Q: What does GGA-PBEsol give for Au4CuBi4 (I-42m)?
A: The volume is 23.6 Å3/atom.